Simulation summary

We ran DFT-PBEsol on Ge2Bi2SeSTe3 [Cm] (remark: doubtful: the cell and its end members may not have kept one structure) and found that its mixing energy relative to Ge₂Bi₂Se₂Te₃ and Ge₂Bi₂S₂Te₃ in the Cm structure is 2.477 meV/atom.